{"compound": "Nb in place of one Si atom 3.0 Å below the Si-terminated NiSi2(111) surface", "method": "rev-vdW-DF2", "height of Nb above the clean surface's top atoms [Å]": -2.91, "displacement of Nb from the lattice site [Å]": 0.13, "distance from Nb to the nearest Ni [Å]": 2.40, "distance from Nb to the nearest Si [Å]": 2.70, "Bader charge of Nb [e]": 1.10, "largest displacement of a host atom [Å]": 0.21}
{"compound": "Nb substituting for one Si atom in the top layer of the Co/Si-terminated CoSi(100) surface", "method": "rev-vdW-DF2", "height of Nb above the clean surface's top atoms [Å]": 0.27, "displacement of Nb from the lattice site [Å]": 0.29, "distance from Nb to the nearest Co [Å]": 2.43, "distance from Nb to the nearest Si [Å]": 2.72, "Bader charge of Nb [e]": 0.96, "largest displacement of a host atom [Å]": 0.07}